DFT results

When a (001) film of Sr2VO4 (about 13 Å thick, with Ca for the outermost Sr) is calculated with DFT (PBEsol), the density of states within about 0.2 eV of the Fermi energy is 0.403 states/eV per atom, the spin polarization near the Fermi level is 83.87 % and the maximum local spin moment is 0.675 μ_B.